r2SCAN ΔSCF on r2SCAN+rVV10 geometries gives a surface Si atom (bonded to 3 Si, and to Cl of the adsorbate; 0.3 Å below the adsorbate-free surface's top heavy atom; one of 4 alike) beside reacted SnCl4 (split into Cl2Sn (on Si) and 2 × Cl (on Si)) on p(2×2) asymmetric-dimer reconstruction of clean Si(100) (areal coverage of 0.85 per square nanometer) (remark: its lab check passed, but had no case like this; other products may be lower) a core-level Si 2p3/2 binding energy (from the vacuum level of the adsorbate-free surface, calibrated to one measured line) of 105.13 eV, a core-level Si 2p3/2 binding-energy shift (relative to the substrate's own line) of 0.88 eV, an initial-state part of the Si 2p3/2 shift (relative to the substrate's own line) of 0.68 eV and a final-state (screening) part of the Si 2p3/2 shift (relative to the substrate's own line) of 0.20 eV.

PBEsol ΔSCF on r2SCAN+rVV10 geometries predicts that α-cristobalite SiO2(101) with 4.9 Si-H per nm² (remark: its lab check passed, but had no case like this) has a core-level Si 2p3/2 binding energy (interior line, about 3 Å deep, from the vacuum level, calibrated to one measured line) of 108.14 eV and a core-level O 1s binding energy (interior line, about 3 Å deep, from the vacuum level, calibrated to one measured line) of 537.71 eV.

r2SCAN ΔSCF on r2SCAN+rVV10 geometries predicts that a surface Si atom (bonded to 3 Co and 3 Si, and to O of the adsorbate; 0.1 Å below the adsorbate-free surface's top heavy atom) beside reacted CF3COOH (split into OH (on Co and Si) and C2F3O (on Co and Si)) on (111)-oriented CoSi2 with a bare surface ending in the atomic planes Si, Co, Si (areal coverage of 0.91 per square nanometer) (remark: its lab check passed, but had no case like this; other products may be lower) has a core-level Si 2p3/2 binding energy (from the Fermi level, calibrated to one measured line) of 99.75 eV, a core-level Si 2p3/2 binding-energy shift (relative to the substrate's own line) of 0.36 eV, an initial-state part of the Si 2p3/2 shift (relative to the substrate's own line) of 0.30 eV and a final-state (screening) part of the Si 2p3/2 shift (relative to the substrate's own line) of 0.06 eV.